intergranular zinc diffusion along the Σ3(112)[1$\bar{1}$0] symmetrical tilt boundary in fcc rhodium
functional: RPBE
remark: the same calculation in r2SCAN missed its lab check
activation energy for migration of the Zn–vacancy pair on Rh sites along [1$\bar{1}$0]: 0.94 eV
activation energy for migration of the Zn–vacancy pair on Rh sites along [11$\bar{1}$]: 0.96 eV
activation energy for migration of the Zn interstitial or interstitialcy along [1$\bar{1}$0]: 0.80 eV